Calculated properties

- Ta3IrB6 in Pmm2: DFT-PBE net magnetization 0.00 μB/atom